| formula | symmetry | system | functional | result |
|---|---|---|---|---|
| HfSnSe3 | P2_1/m | 2D sheet, 2 monolayers | DFT-HSE06 | calculated Eg (direct) 0.733 eV |
| MnMoV6 | Cmmm | - | DFT-r2SCAN | theoretical density 7.214 g cm⁻³; average nearest-neighbor distance ⟨dNN⟩ 2.544 Å; a-axis lattice constant 5.929 Å; unit cell dimension b 11.96 Å; cell parameter along the c axis 2.963 Å; V–neighbour distance averaged over the 14 closest atoms 2.749 Å |
| Ti10Ga6C | P-31m | - | HISS | DOS within ~0.4 eV of EF 0.561 states/eV per atom |
| cobalt monosilicide | R-3m | - | MS2 | magnetic moment 0.47 μ_B/atom |